Crystal; System; Method; Remark; Reacting H···C separation at the transition state [Å]; Reacting Ru···O separation at the transition state [Å]; Reacting O···H separation at the transition state [Å]; Shortest reacting Ru–C distance at the TS (of 5) [Å]; Longest reacting Ru–C bond distance in the transition-state structure, of 5 [Å]
methyl-terminated amorphous SiO2 with residual OH (2.8 Si-CH3 and 1.4 OH per nm²), a model of SiOCH; "reaction O-H* + RuCp2 → O-Ru(C5H5)* + CpH (RuCp2 = bis(cyclopentadienyl)ruthenium) at a full inhibitor layer of (dimethylamino)trimethylsilane (bound by SiMe3(NMe2) + H* → SiC3H9* + C2H7N; 0.7 per nm²), simulation cell cross-section 1.45 nm²"; r²SCAN+rVV10; "one patch of a glass that a learned potential made; the slab may have a lower form"; 1.34; 2.12; 1.26; 2.17; 3.08